DFT results

Within rMS-RPBEl, a neutral vacant titanium site (Va_{Ti}) in Ti2Au (No. 139) (Ti-rich case, periodic cell with 27 atoms) (remark: doubtful: it includes the strain energy of another functional's geometry) is found to have a ΔE_f of 3.06 eV. A neutral vacant oxygen site (Va_{O}) (site 2 of 4) in NaScAs2O7 (No. 5) (33-atom simulation cell, with respect to the elemental phases) was studied in r²SCAN+D3(BJ), where its ΔE_f equals 2.64 eV. Within SevenNet-0 (machine-learned potential), neutral argon at an interstitial site (Ar_{i}) in La2TiIr4P3 (No. 115) (30-atom simulation cell, with respect to the elemental phases) is found to have a ΔE_f of 3.25 eV. A neutral vacant gallium site (Va_{Ga}) (next to 3 P and 1 Sb) in Ga4P2AsSb (No. 6) (32-atom simulation cell, with respect to the elemental phases) was studied in GGA-PBEsol, where its ΔE_f equals 2.45 eV. A neutral vacant iridium site (Va_{Ir}) in Ir2ZnAl (No. 123) (32-atom simulation cell, with respect to the elemental phases) was studied in PET-MAD-S 1.6 (machine-learned potential), where its ΔE_f equals 1.44 eV. A neutral vacant silver site (Va_{Ag}) in Ag4SnSe5 (No. 87) (40-atom simulation cell, with respect to the elemental phases) was studied in optPBE-vdW (remark: doubtful: it includes the strain energy of another functional's geometry), where its ΔE_f equals 0.55 eV. Within GGA-PBEsol, a neutral hafnium-on-aluminum antisite (Hf_{Al}) in HfPt5Al (No. 123) (28-atom simulation cell, with respect to the elemental phases) is found to have a ΔE_f of 1.21 eV. Within r²SCAN, a neutral Cl interstitial in Cu3AsS4 (P-43m) (32-atom cell, from the pure elements) is found to have a ΔE_f of 1.34 eV. A neutral aluminum-on-lanthanum antisite (Al_{La}) in La2Cu3ZnAl4 (No. 115) (30-atom simulation cell, with respect to the elemental phases) was studied in r²SCAN+rVV10+SOC (remark: doubtful: it includes the strain energy of another functional's geometry), where its ΔE_f equals 3.37 eV. Within GGA-PBEsol, a neutral S vacancy (site 7 of 8) in Cd4Hg3ZnS8 (Pm) (32-atom cell, from the pure elements) is found to have a ΔE_f of 2.66 eV. Within PET-OMat-S (machine-learned potential), a neutral vacant palladium site (Va_{Pd}) (site 3 of 3) in Sr2Pd4GeAs3 (No. 115) (30-atom simulation cell, with respect to the elemental phases) is found to have a ΔE_f of 1.24 eV. Within GGA-PBEsol, a neutral zirconium-on-tin antisite (Zr_{Sn}) in Zr6MnSn2 (No. 189) (27-atom simulation cell, with respect to the elemental phases) is found to have a ΔE_f of 1.92 eV.